Computed values

At the LDA level, trigonal ordered TaReS₀.₅Te₃.₅ [P3m1, #156] shows a calculated bandgap energy of 0.00 eV.

At the PBEsol level, hexagonal zirconium iron phosphide ZrFe₆P₄ [P-6m2, #187] shows a formation energy of -0.88 eV/atom.